| compound | symmetry | case | method | remark | work function [eV] |
|---|---|---|---|---|---|
| NiCoRu2Ge4(010) surface | Cm, No. 8 | film 7.5 angstroms in thickness | DFT-r2SCAN | - | 4.75 |
| MnRhAs | P63mc | (11-20) surface, 8.1 Å film | DFT-HSE06 | - | 4.76 |
| CuCN2 | Cmcm | (100) surface, 4.5 Å film | MS0 | - | 5.57 |
| Ti2NbSn | Cmcm | (010) surface, 9.6 Å film | vdW-DF3-opt2 | - | 4.65 |
| Sn2Ga3PtCa3(10-10) surface | P-62m, No. 189 | film 6.2 angstroms in thickness | DFT-PBEsol | - | 3.58 |
| Ni2CaSiAs(100) surface | I4mm, No. 107 | film 6.0 angstroms in thickness | DFT-HSE06 | - | 3.88 |
| PdCoSi4(11-20) surface | R-3m, No. 166 | film 3.9 angstroms in thickness | DFT-PBEsol | - | 4.67 |
| ScIBr | P21/m | sheet, 1 layer | HSE06+D3(BJ) | - | 3.18 |
| Bi5Se8(001) surface | F-43m, No. 216 | film 11.9 angstroms in thickness | DFT-PBEsol | - | 5.29 |
| Zn2BaSb2(100) surface | P4/nmm, No. 129 | film 12.6 angstroms in thickness | DFT-HSE06 | - | 3.66 |
| Al5Ni4Ti(101) surface | P4/mmm, No. 123 | film 11.2 angstroms in thickness | DFT-HSE06 | - | 4.34 |
| Pt2GeSn | Pmmn | (100) surface, 4.0 Å film | r2SCAN+SOC | - | 4.80 |
| CuIrMg4(110) surface | P4/mmm, No. 123 | film 9.1 angstroms in thickness | vdW-DF | - | 3.55 |
| Ni8Fe3(001) surface | C2/m, No. 12 | film 8.6 angstroms in thickness | DFT-HSE06 | doubtful: the cells may be in different spin or electronic states, so their differences needn't come from the stated change | 3.94 |
| Te2As2S | - | substitutional Sb on the Te site (site 1 of 2) in a sheet, 1 out of 12 | DFT-PBEsol | doubtful | 5.17 |
| Sc8C2O(110) surface | C2/m, No. 12 | film 16.8 angstroms in thickness | DFT (LDA) | - | 3.07 |
| Al2Ga2Mn3 | - | thin film exposing the (100) face, with a thickness of about 8 Å, orientation given in the ordered crystal's own axes | DFT-HSE06 | doubtful | 4.48 |
| PtMgAs(110) surface | F-43m, No. 216 | film 8.6 angstroms in thickness | vdW-DF-cx | - | 4.26 |
| ordered ZrS1.75Se0.25 | - | substitutional Cl on the S site (site 3 of 3) in a sheet, 1 out of 21 | DFT-r2SCAN | doubtful | 5.07 |
| V2Ti2HfN5(001) surface | I4/mmm, No. 139 | film 10.6 angstroms in thickness | WC | - | 3.05 |
| Sn6Fe6Hf(10-11) surface | P6/mmm, No. 191 | film 8.1 angstroms in thickness | DFT-PBEsol | not the ground state | 4.43 |
| Al2InNi3(101) surface | P4/mmm, No. 123 | film 11.1 angstroms in thickness | GAM | - | 4.08 |
| In2Au2Ni3(0001) surface | R-3m, No. 166 | film 6.7 angstroms in thickness | r2SCAN+rVV10 | - | 4.65 |
| InSc2S | - | thin film exposing the (11-20) face, thickness ≈ 9 Å, indices referred to the ordered cell, Te substituted for the outermost S | DFT-r2SCAN | - | 3.33 |